{"compound": "SiO2 (amorphous, low density)", "system": "one CH4 molecule, lowest-energy interstitial site of one cell, centre 3.5 Å from the nearest pristine host atom, shortest contact with the host H···O 2.76 Å", "method": "r2SCAN on r2SCAN+rVV10 geometries", "remark": "not checked against measurements; the glass is a bond-switching model", "solution energy (relative to the free gas, negative if bound) [eV]": -0.10}
{"compound": "hydrogenated amorphous SiC with 42 atomic percent hydrogen (simulated as Si40C44H60)", "system": "one CO molecule, lowest-energy interstitial site of one cell, centre 2.08 Å from the nearest pristine host atom, shortest contact with the host C···H 2.01 Å", "method": "rev-vdW-DF2 on r2SCAN+rVV10 geometries", "remark": "not checked against measurements; the glass is a bond-switching model; for the intact gas, which may also react with the glass", "solution energy (relative to the free gas, negative if bound) [eV]": 0.36}
{"compound": "porous organosilica glass (SiCOH) with Me/Si = 2/3 (simulation cell: Si27C18O45H54)", "system": "one CH4 molecule, at one cell's lowest site, centred 2.9 Å from the nearest atom of the undisturbed glass, closest contacts H to H 2.53 Å and H to H 2.56 Å", "method": "PBE0-D3(BJ) on r2SCAN+rVV10 geometries", "remark": "not checked against measurements; the glass is a bond-switching model", "solution energy (relative to the free gas, negative if bound) [eV]": -0.29}
{"compound": "interstitial Al in amorphous Al3O3N", "system": "q = +3 e, Fermi level in mid-gap, arithmetic mean over the global-minimum sites of the cells", "method": "HSE06 on r2SCAN geometries", "remark": "not checked against measurements; a learned potential made the glass; the glass settled further in some cells", "solution energy relative to an isolated Al atom [eV]": -4.64}
{"compound": "borosilicate glass with a 4:15 molar ratio of boron to silicon (model composition Si30B8O72)", "system": "one H2 molecule, lowest-energy interstitial site of one cell, centre 2.95 Å from the nearest pristine host atom, shortest contact with the host H···O 2.78 Å", "method": "r2SCAN+rVV10", "remark": "not checked against measurements; the glass is a bond-switching model", "solution energy (relative to the free gas, negative if bound) [eV]": -0.13, "zero-point energy correction to the solution energy [eV]": 0.05}
{"compound": "OsAl", "space_group": "Pm-3m", "system": "N bound to the Al vacancy, N coordinated by 2 Al and 3 Os, one Os displaced from its site onto the Al sublattice, vacancy formation energy included, N from NH3 with H2 as by-product, removed Al referenced to elemental Al", "method": "DFT (r2SCAN)", "remark": "not checked against measurements", "solution energy E_sol excluding zero-point energy [eV]": 4.43, "zero-point-corrected energy of solution ΔE_sol [eV]": 4.03}
{"compound": "an extra Ru atom in borophosphosilicate glass with three B and two P to 14 Si", "system": "charge +3, Fermi level at mid-gap, mean over cells' lowest sites", "method": "HSE06 on r2SCAN geometries", "remark": "not checked against measurements; the glass is a bond-switching model", "solution energy relative to an isolated Ru atom [eV]": 2.60}
{"compound": "NiAl (nickel monoaluminide)", "space_group": "Pm-3m", "system": "Ta_Ni", "method": "optB86b-vdW on r2SCAN geometries", "remark": "not checked against measurements", "Ta impurity formation energy, referenced to bulk Ta and bulk Ni [eV]": 2.88}
{"compound": "PtAl2", "space_group": "Fm-3m", "system": "interstitial C, most stable site, C next to 1 Pt and 4 Al, host Pt displaced off the lattice sites, C taken from CH4 with release of H2", "method": "r2SCAN+rVV10 on rescaled r2SCAN geometries", "remark": "not checked against measurements; a lower, broken-up form of the interstitial isn't counted", "solution energy E_sol excluding zero-point energy [eV]": 4.00, "heat of solution with the ZPE correction calculated in r2SCAN [eV]": 3.44}
{"compound": "TaSi2 (tantalum disilicide)", "space_group": "P6_222", "system": "Pt_Si", "method": "PBEsol on r2SCAN geometries", "remark": "not checked against measurements", "Pt impurity formation energy, referenced to bulk Pt and bulk Si [eV]": 0.58}
{"compound": "NbN (niobium mononitride)", "space_group": "P-6m2", "system": "Al_i", "method": "PBEsol on r2SCAN geometries", "remark": "not checked against measurements", "solution energy of Al relative to bulk Al [eV]": 7.83}
{"compound": "organosilicate glass (SiCOH) with 25% of the bridging O atoms replaced by CH2 (Si32C16O48H32 supercell)", "system": "one Cl2 molecule, lowest-energy interstitial site of one cell, centre 2.84 Å from the nearest pristine host atom, shortest contact with the host Cl···O 2.66 Å", "method": "r2SCAN on r2SCAN+rVV10 geometries", "remark": "not checked against measurements; the glass is a bond-switching model; for the intact gas, which may also react with the glass", "solution energy (relative to the free gas, negative if bound) [eV]": -0.14}
{"compound": "an extra Ru atom in organosilicate glass (SiCOH) with two methyl groups to three Si", "system": "charge -1, Fermi level at mid-gap, mean over cells' lowest sites", "method": "HSE06 on r2SCAN geometries", "remark": "not checked against measurements; the glass is a bond-switching model", "solution energy relative to an isolated Ru atom [eV]": 0.60}
{"compound": "MoC (molybdenum monocarbide)", "space_group": "P-6m2", "system": "Co_C, element-rich limits at μ_i = μ_i(pure element) or where a vacancy formation energy reaches zero, other compounds neglected", "method": "optB86b-vdW on r2SCAN geometries", "remark": "not checked against measurements", "heat of solution of bulk cobalt at the Mo-rich limit [eV]": 4.36, "heat of solution of bulk cobalt at the C-rich limit [eV]": 4.81}
{"compound": "amorphous Al2O3", "system": "one N2 molecule, at one cell's lowest site, centred 2.16 Å from the nearest atom of the undisturbed glass, closest contact N to O 2.36 Å", "method": "rev-vdW-DF2 on r2SCAN+rVV10 geometries", "remark": "not checked against measurements; a learned potential made the glass; for the intact gas, which may also react with the glass", "solution energy (relative to the free gas, negative if bound) [eV]": 1.00}
{"compound": "a-C:H with a hydrogen content of 36 at.% (simulation cell C96H54)", "system": "one NH3 molecule, most stable location in one simulation box, center-to-nearest-atom distance in undisturbed glass: 2.67 Å, shortest H···H contact: 2.36 Å", "method": "rev-vdW-DF2 on r2SCAN+rVV10 geometries", "remark": "not checked against measurements; the glass is a bond-switching model; for the intact gas, which may also react with the glass", "solution energy (relative to the free gas, negative if bound) [eV]": -0.44}
{"compound": "RuSi", "space_group": "Pm-3m", "system": "O trapped at a vacancy of Si, O next to 1 Si, including the vacancy's formation, O taken from H2O with release of H2, removed Si referred to the pure element", "method": "PBEsol on rescaled r2SCAN geometries", "remark": "not checked against measurements", "solution energy E_sol excluding zero-point energy [eV]": 4.18, "heat of solution with the ZPE correction calculated in r2SCAN [eV]": 3.96}
{"compound": "phosphosilicate glass with one P to eight Si (modelled as Si32P4O74)", "system": "one NO molecule, at one cell's lowest site, centred 3.12 Å from the nearest atom of the undisturbed glass, closest contact O to O 3.08 Å", "method": "PBE0-D3(BJ) on r2SCAN+rVV10 geometries", "remark": "not checked against measurements; the glass is a bond-switching model; the search can miss sites where the gas takes an electron or reacts", "solution energy (relative to the free gas, negative if bound) [eV]": -0.33}
{"compound": "ZrN (zirconium mononitride)", "space_group": "Fm-3m", "system": "Li_i", "method": "optB86b-vdW on r2SCAN geometries", "remark": "not checked against measurements", "solution energy of Li relative to bulk Li [eV]": 4.00}
{"compound": "an extra Sc atom in amorphous SiO2", "system": "charge +2, Fermi level at mid-gap, mean over cells' lowest sites", "method": "DFT (r2SCAN)", "remark": "not checked against measurements; a learned potential made the glass", "solution energy relative to bulk Sc [eV]": 0.14, "solution energy relative to an isolated Sc atom [eV]": -3.87}
{"compound": "interstitial Y in amorphous SiO2", "system": "charge state q = 0, lowest-energy site per supercell, averaged over supercells", "method": "r2SCAN+rVV10 on r2SCAN geometries", "remark": "not checked against measurements; a learned potential made the glass", "solution energy relative to bulk Y [eV]": 0.08, "solution energy relative to an isolated Y atom [eV]": -4.26}
{"compound": "CoSi2 (cobalt disilicide)", "space_group": "Fm-3m", "system": "Mo_Co, element-rich limits at μ_i = μ_i(pure element) or where a vacancy formation energy reaches zero, other compounds neglected", "method": "optB86b-vdW on r2SCAN geometries", "remark": "not checked against measurements", "heat of solution of bulk molybdenum at the Co-rich limit [eV]": 2.73, "heat of solution of bulk molybdenum at the Si-rich limit [eV]": 1.39}
{"compound": "an extra Ga atom in amorphous W2N", "system": "relaxed from the largest voids, mean over sites", "method": "DFT (r2SCAN)", "remark": "not checked against measurements; a learned potential made the glass; the glass settled further at some sites", "solution energy relative to bulk Ga [eV]": 0.30}
{"compound": "W2C (tungsten semicarbide)", "space_group": "P-31m", "system": "Co_C, most stable of the symmetry-inequivalent sites, chemical-potential limits from the pure elements or the onset of spontaneous vacancies, other compounds neglected", "method": "optB86b-vdW on r2SCAN geometries", "remark": "not checked against measurements", "heat of solution of bulk cobalt at the W-rich limit [eV]": 3.15, "heat of solution of bulk cobalt at the C-rich limit [eV]": 3.31}
{"compound": "amorphous Si36O75H6 cell representing SiO2 with one OH per six silicon atoms", "system": "one CH4 molecule, lowest-energy interstitial site of one cell, centre 3.13 Å from the nearest pristine host atom, shortest contact with the host H···O 2.43 Å", "method": "rev-vdW-DF2 on r2SCAN+rVV10 geometries", "remark": "not checked against measurements; the glass is a bond-switching model", "solution energy (relative to the free gas, negative if bound) [eV]": -0.19}
{"compound": "amorphous fluorinated silicon oxide (SiOF) with 7 at.% fluorine (simulation cell Si36F8O68)", "system": "one He atom, lowest-energy interstitial site of one cell, centre 2.91 Å from the nearest pristine host atom, shortest contact with the host He···O 2.92 Å", "method": "r2SCAN on r2SCAN+rVV10 geometries", "remark": "not checked against measurements; the glass is a bond-switching model", "solution energy (relative to the free gas, negative if bound) [eV]": 0.00}
{"compound": "amorphous Al2SiO5", "system": "one H2 molecule, at one cell's lowest site, centred 2.68 Å from the nearest atom of the undisturbed glass, closest contact H to O 2.50 Å", "method": "r2SCAN+rVV10", "remark": "not checked against measurements; a learned potential made the glass", "solution energy (relative to the free gas, negative if bound) [eV]": -0.13, "zero-point energy correction to the solution energy [eV]": 0.10}
{"compound": "ZrB2", "space_group": "P6/mmm", "system": "Ru on Zr's site", "method": "optB86b-vdW on r2SCAN geometries", "remark": "not checked against measurements; may not be converged with the cell's size", "Ru impurity formation energy, referenced to bulk Ru and bulk Zr [eV]": 4.47}
{"compound": "TiC (titanium monocarbide)", "space_group": "Fm-3m", "system": "Mn_Ti, element-rich limits at μ_i = μ_i(pure element) or where a vacancy formation energy reaches zero, other compounds neglected", "method": "RPBE on r2SCAN geometries", "remark": "not checked against measurements", "heat of solution of bulk manganese at the Ti-rich limit [eV]": 1.16, "heat of solution of bulk manganese at the C-rich limit [eV]": 0.66}
{"compound": "interstitial Ge in a-SiCN:H with 39 at.% H", "system": "q = +2 e, Fermi level in mid-gap, arithmetic mean over the global-minimum sites of the cells", "method": "r2SCAN+rVV10 on r2SCAN geometries", "remark": "not checked against measurements; the glass is a bond-switching model", "solution energy relative to bulk Ge [eV]": 3.73, "solution energy relative to an isolated Ge atom [eV]": -0.33}
{"compound": "interstitial Ir in amorphous Ti38B25N37", "system": "largest interstitial voids as initial sites, relaxed, arithmetic mean over sites", "method": "RPBE on r2SCAN geometries", "remark": "not checked against measurements; a learned potential made the glass; the glass settled further at some sites", "solution energy relative to bulk Ir [eV]": -0.01}
{"compound": "CoAl (cobalt monoaluminide)", "space_group": "Pm-3m", "system": "Cl bound to the Al vacancy, Cl coordination: 8 Co + 1 Al, vacancy E_f included, Cl ref.: HCl with H2 evolved, Al ref.: pure element", "method": "DFT (r2SCAN)", "remark": "not checked against measurements; run without spin, though r2SCAN would give the crystal moments", "solution energy E_sol excluding zero-point energy [eV]": 6.43, "zero-point-corrected energy of solution ΔE_sol [eV]": 6.42}